{"formula": "Zr₃MgCN₃", "sg": "Pm-3m, #221", "xc": "r2SCAN, for the best-conducting or the mean polarisation", "energy of the lowest-lying plasmon mode for the most conducting or the mean polarization [eV]": 1.53}
{"formula": "KNaCl2", "sg": "R-3m", "xc": "r2SCAN+rVV10", "net magnetic moment μ [μB per atom]": 0.00}
{"formula": "BaCaAg4", "sg": "P6/mmm", "xc": "DFT (r2SCAN)", "heat of formation [eV atom⁻¹]": -0.28}
{"formula": "MgRb₂H₄", "sg": "I4/mmm, #139", "xc": "hybrid DFT (HSE06)", "calculated direct gap Eg^dir [eV]": 4.64, "calculated density [g/cm^3]": 2.71, "formation energy with respect to competing phases [meV/atom]": -7}
{"formula": "LuGdO₃", "sg": "R-3, #148", "case": "temperature: 300", "xc": "Boltzmann equation in r2SCAN", "remark": "without scattering by spins", "r²SCAN-calculated mean κph at room temperature [W/m·K]": 11.0, "worst-direction phonon thermal conductivity kph at room temperature (Boltzmann transport, r2SCAN) [W/m·K]": 10.29, "κph anisotropy ratio (max/min, 300 K, r2SCAN-BTE)": 1.11}
{"formula": "Cu₃Na₃SeS₂", "sg": "Cmcm, #63", "case": "gap: HSE06, wavelength: 589, thickness: 500", "xc": "HSE06 (with r2SCAN's spin-orbit coupling added)", "calculated electronic band gap Eg with SOC included [eV]": 1.44, "calculated difference between the minimum direct and fundamental band gaps including spin–orbit coupling [eV]": 0.00}
{"formula": "Ti₂GeO₆", "sg": "I4₁/amd, #141", "case": "gap: G0W0", "xc": "derived from HSE06, and from the Bethe-Salpeter equation (on r2SCAN's bands, from G0W0's gap), with any spin-orbit correction", "lowest bright exciton energy (incl. any SOC shift) [eV]": 4.06}
{"formula": "In₄Se₅", "sg": "C2, #5", "case": "temperature: 600, carriers: electrons, doping: 19", "xc": "r2SCAN's bands with HSE06's correction to the gap (with spin-orbit coupling)", "calculated electronic band gap Eg with SOC included [eV]": 1.01}
{"formula": "In3As2P", "sg": "P3m1", "xc": "r2SCAN+rVV10", "bulk elastic modulus [GPa]": 63}
{"formula": "BeTa4Te4", "sg": "Pbam", "xc": "rev-vdW-DF2", "V/N [Å³ per atom]": 25.2}
{"formula": "trifluorosulfonium tetrafluoroborate (11-20) surface", "sg": "R3, #146", "xc": "r2SCAN+rVV10", "E_surf [J/m^2]": 0.13}
{"formula": "Sn₃CsSb₃", "sg": "Pnma, #62", "case": "temperature: 900, bands: hse06, carriers: electrons, doping: 19", "xc": "strained cells' stresses (r2SCAN)", "input longitudinal modulus for the AMSET calculation [GPa]": 31}
{"formula": "Bi₄Pd", "sg": "Im-3m, #229", "xc": "r2SCAN+rVV10", "G [GPa]": 11, "Young's modulus [GPa]": 32}
{"formula": "Hg₃Ba₂S₂", "sg": "P4/nmm, #129", "xc": "DFT (r2SCAN)", "V/N [Å³ per atom]": 31.4}
{"formula": "NbNiBiPbO₆", "sg": "R3, #146", "xc": "r2SCAN+U", "maximum local magnetic moment [μB]": 1.71, "saturation magnetic polarisation Js [T]": 0.00, "energy change from FM to the most stable non-FM ordering [meV per magnetic atom]": -3.7}
{"formula": "LiNi3O4", "sg": "Pm-3m", "xc": "DFT (r2SCAN)", "calculated density [g/cm^3]": 6.06, "formation energy with respect to competing phases [meV/atom]": 75, "cohesive energy of the solid [eV atom⁻¹]": 4.65, "N(EF) [per eV per atom]": 0.28}
{"formula": "LiAlSe2", "sg": "P-4m2", "xc": "r2SCAN+rVV10", "V/N [Å³ per atom]": 22.6}
{"formula": "SnBi₃O₇", "sg": "C222₁, #20", "xc": "DFT (r2SCAN)", "calculated density [g/cm^3]": 8.85, "formation energy with respect to competing phases [meV/atom]": 67, "cohesive energy of the solid [eV atom⁻¹]": 4.07}
{"formula": "Hf₁₂AlMg₃C₄N₁₂", "sg": "Im-3m, #229", "xc": "DFT (r2SCAN)", "net magnetic moment μ [μB per atom]": 0.00}
{"formula": "MnCs₂O₃", "sg": "Cmce, #64", "xc": "r2SCAN+U", "bulk elastic modulus [GPa]": 31}
{"formula": "V₂TaLa₃O₁₂", "sg": "C2/c, #15", "xc": "DFT (r2SCAN)", "G [GPa]": 34, "Young's modulus [GPa]": 94}
{"formula": "luzonite-type Ga₃InP₄", "xc": "DFT (r2SCAN)", "calculated band gap [eV]": 1.60}
{"formula": "GaCuBa₄N₄", "sg": "Cmmm, #65", "xc": "optB86b-vdW", "net magnetic moment μ [μB per atom]": 0.00}
{"formula": "TeSe", "sg": "P4/nmm", "xc": "DFT (r2SCAN)", "heat of formation [eV atom⁻¹]": 0.20}
{"formula": "ZnV2O6", "sg": "Pbcn", "case": "temperature: 300", "xc": "hybrid DFT (HSE06)", "lattice thermal conductivity (LTC) along the highest-LTC direction, HSE06-BTE, 300 K [W/m·K]": 3.10, "average isotopically pure lattice thermal conductivity at room temperature (BTE, HSE06) [W/m·K]": 2.17, "relative contribution of four-phonon processes to the scattering of heat-carrying modes at room temperature, from the Boltzmann transport equation with HSE06 [%]": 12.4, "Λ50 at room temperature (phonon BTE, HSE06) [nm]": 5.0, "HSE06 lattice thermal conductivity in the a direction at room temperature from the phonon BTE [W/m·K]": 1.75, "κ_lat along the b axis at room temperature from the phonon Boltzmann equation in HSE06 [W/m·K]": 1.59}
{"formula": "ZnNbSi", "sg": "Cmcm, #63", "xc": "r2SCAN+D4", "V/N [Å³ per atom]": 15.3}
{"formula": "SnSc₂Se₆", "sg": "P-31m, #162", "xc": "r2SCAN+rVV10", "bandwidth of hyperbolic dispersion [eV]": 0.00, "metric chroma (C*)": 6, "CIE 1976 lightness (L*)": 57, "a* (redness/greenness)": -1, "b* color value (+ yellow, − blue)": 6, "smallest eigenvalue of the plasma frequency tensor [eV]": 2.25}
{"formula": "RuThLaNaAsO₂Te", "sg": "P4/nmm, #129", "xc": "linear response in r2SCAN", "electron-phonon coupling strength": 0.61}
{"formula": "Mn₃LiAsTe₃", "sg": "R3m, #160", "case": "double counting: fixed, bands: r2scan, kelvin: 600, wavelength: 5000", "xc": "r2SCAN+DMFT at 600 K with no U on the anions and a fixed double counting, paramagnetic, from the conductivity under 0.5 eV", "DMFT plasma frequency from the optical conductivity below 0.5 eV [eV]": 2.09}
{"formula": "Ga₂CuPS₂", "sg": "I-4m2, #119", "case": "temperature: 300", "xc": "Boltzmann equation in PET-MAD, on a structure that the potential relaxed and DFT didn't", "κC/(κP + κC) at room temperature (phonon BTE, ML potential) [%]": 1.21, "four-phonon scattering fraction for heat-carrying phonons at room temperature (BTE, MLIP) [%]": 17.7, "cutoff MFP giving half of the total lattice thermal conductivity at room temperature by the BTE with a machine-learned force field [nm]": 133.0, "lattice contribution to the a-axis thermal conductivity at room temperature (MLFF + BTE) [W/m·K]": 9.79, "phononic thermal conductivity κph parallel to the crystallographic b axis at room temperature from the BTE with a machine learning potential (MLP) [W/m·K]": 9.79, "κL along c at room temperature (MLIP-BTE) [W/m·K]": 6.56}
{"formula": "Ru₂NbTi (201) surface", "sg": "Cmmm, #65", "xc": "DFT (r2SCAN)", "E_surf [J/m^2]": 2.25}
{"formula": "Cr₃SiB₄", "sg": "Pmmm, #47", "xc": "DFT (r2SCAN)", "V/N [Å³ per atom]": 8.3}